DFT results

compound & theory & remark & harmonic ΔG$_{ads}$ at 200 °C, 10 Pa [eV] & harmonic ΔG$_{ads}$ at 300 °C, 10 Pa [eV] & harmonic ΔG$_{ads}$ at 400 °C, 10 Pa [eV] \\
\hline
MoO$_{2}$F adsorbed on the Mo(111) surface & optB88-vdW//rev-vdW-DF2 & the same calculation in rev-vdW-DF2 missed its lab check on binding energies & -5.05 & -4.74 & -4.44 \\
SiCl$_{4}$/t-MoSi$_{2}$(112) (Si-terminated) & rev-vdW-DF2 & this method missed its lab check on binding energies & 0.77 & 1.00 & 1.22 \\